* monoclinic ordered CuBSe0.5S1.5 (C2): AFQMC on the volume (with the RPA's size correction) bulk modulus by AFQMC 124.6 GPa, volume by AFQMC 14.66 Å³ per atom, correction by AFQMC to the volume -0.4 %